Br5 Sn2 Tl1 (space group I4/mcm) (ion: Br, by: vacancy, directions: 1) was studied in a search for hops corrected in HSE06 (with a learned potential, which alone relaxed some or all structures), where its Br vacancy migration barrier along the lowest-energy path (HSE06) equals 0.285 eV.